When a (001) slab of HfIn intermetallic [P4/mmm] (outermost layer Hf, subsurface In and, on the other side, outermost layer In, subsurface Hf) is calculated with DFT (r2SCAN), the avg. surface energy γs is 1.87 J m⁻² and the mean tensile surface stress averaged over in-plane directions is 1.5 N/m.

We ran DFT (r2SCAN) on a (001) slab of Y2Cu2O5 (yttrium copper oxide) [Pna21] (outermost layer half a plane of O, subsurface Cu) and found that its avg. surface energy γs is 1.07 J m⁻², its unoccupied surface-state depth (Ec − Ess) is 0.89 eV and its mean tensile surface stress averaged over in-plane directions is -0.8 N/m.

When a (001) slab of BaUO4 (barium uranium oxide) [Pbcm] (outermost layer O, subsurface UO and, on the other side, outermost layer BaO, subsurface O) is calculated with DFT (r2SCAN), the avg. surface energy γs is 0.90 J m⁻², the height of occupied surface states above the valence-band maximum (VBM) is 0.15 eV and the mean tensile surface stress averaged over in-plane directions is -0.3 N/m.

We ran r2SCAN+rVV10 on a (0001) slab of W3MoSe8 (tungsten molybdenum selenide) [P-6m2] (outermost layer Se, subsurface Mo and, on the other side, outermost layer Se, subsurface W, Se, Se, W, Se, Se and W) and found that its avg. surface energy γs is 0.20 J m⁻², its cleavage energy Ecl is 24.8 meV Å⁻² and its mean tensile surface stress averaged over in-plane directions is 0.0 N/m.

When a (11-21) slab of NdMgGa intermetallic [P-62m] (outermost layer 2 Ga, subsurface 2 Nd and, on the other side, outermost layer MgGa, subsurface Nd) is calculated with DFT (r2SCAN), the avg. surface energy γs is 1.09 J m⁻² and the mean tensile surface stress averaged over in-plane directions is 0.8 N/m.

When a (40-1) slab of CoZr2S4 (cobalt zirconium sulfide) [Cm] (outermost layer 2 S, subsurface 2 Zr and, on the other side, outermost layer CoS2, subsurface Co) is calculated with DFT (r2SCAN), the avg. surface energy γs is 0.46 J m⁻² and the mean tensile surface stress averaged over in-plane directions is 0.2 N/m.

We ran r2SCAN+rVV10 on a (100) slab of HgCd3Te4 (mercury cadmium telluride) [P-4m2] (outermost layer HgCdTe2, subsurface Cd2Te2 and, on the other side, outermost layer Cd2Te2, subsurface HgCdTe2) and found that its avg. surface energy γs is 0.34 J m⁻² and its mean tensile surface stress averaged over in-plane directions is 0.3 N/m.

We ran DFT (r2SCAN) on the (100) surface of ScMgCo4 [F-43m] (ending in Mg over 2 Co and, on the other side, ending in 2 Co over Sc) and found that its avg. surface energy γs is 2.13 J m⁻² and its mean tensile surface stress averaged over in-plane directions is 2.0 N/m.

We ran DFT (r2SCAN) on a (11-21) slab of ScPdGe (scandium palladium germanide) [P-62m] (outermost layer PdGe, subsurface Sc and, on the other side, outermost layer 2 Ge, subsurface 2 Sc) and found that its avg. surface energy γs is 1.38 J m⁻² and its mean tensile surface stress averaged over in-plane directions is 1.1 N/m.

When a (10-11) slab of LaNi2Si (lanthanum nickel silicide) [R-3m] (outermost layer Ni, subsurface La and, on the other side, outermost layer Si, subsurface Ni) is calculated with DFT (r2SCAN), the avg. surface energy γs is 1.67 J m⁻² and the mean tensile surface stress averaged over in-plane directions is 0.7 N/m.

We ran DFT (r2SCAN) on ZnMgSi2As4(101) [I-4] (outermost layer half a plane of As, subsurface Zn and, on the other side, outermost layer half a plane of As, subsurface Mg) and found that its avg. surface energy γs is 0.81 J m⁻², its unoccupied surface-state depth (Ec − Ess) is 0.33 eV and its mean tensile surface stress averaged over in-plane directions is 1.9 N/m.

We ran DFT (r2SCAN) on the (001) surface of Sc2RhCuGa4 [Amm2] (ending in Sc over 2 Ga and Rh and, on the other side, ending in Sc over 2 Ga and Cu) and found that its avg. surface energy γs is 1.34 J m⁻² and its mean tensile surface stress averaged over in-plane directions is 0.4 N/m.